DFT results

* ordered Hf₀.₅Zr₀.₅O₂ [Pc], N–La defect pair (N_O–La_Zr), polar orthorhombic phase, Hf and Zr in alternate (001) planes, charge +2, on the O site with 2 Hf at 2.04 to 2.13 Å and 1 Zr at 2.17 Å, atom: N with 2 O at 1.47 to 1.48 Å, 2 Hf at 2.12 to 2.28 Å and 1 La at 3.20 Å, part of the defect: r²SCAN ΔSCF (remark: such values missed their lab check) N 1s core-level binding energy shift relative to substitutional N on the O site in charge state -1 6.25 eV, initial-state term of ΔEB(N 1s) (reference: N on the O site, defect charge -1) 5.60 eV, N 1s XPS shift due to final-state effects (referenced to nitrogen substituting for oxygen in the -1 charge state) 0.65 eV
* surface reaction Ni(CO)₄(a) → Ni(CO)₃(a) + CO(a) on Si-terminated NiSi₂(111) with Ni preadsorbed at 15.6 atoms nm⁻², cell cross-section 1.15 nm^2: harmonic transition-state theory on RPBE//rev-vdW-DF2 (remark: an adsorbed state may be short-lived; it may split as it lands; the saddle is mainly another motion than the bond's breaking) log10(kf/s⁻¹) at 200 °C 10.8, log10(kf/s⁻¹) at 300 °C 11.1, log10(kf/s⁻¹) at 400 °C 11.3
* bare wurtzite ZnO(10-10), reaction NH3 → NH2* + H* (dissociative adsorption), slab area 1.34 nm² per cell: RPBE//r²SCAN+rVV10 (remark: not checked against measurements) E_ads before reaction (negative = bound) -0.94 eV, ΔE from reactants at infinite separation to product -0.20 eV, reaction energy from separated reactants to product at the most stable site found -0.80 eV
* GaF3(01-12) at its fivefold site, reaction Ga(NMe3)* + 3 F* → Ga vacancy + GaF3(NMe3)(g) at a top Ga atom (originally bonded to 5 F), 2.01 nm² cell: RPBE//r²SCAN+rVV10 (remark: not checked against measurements) etch product desorption energy 1.45 eV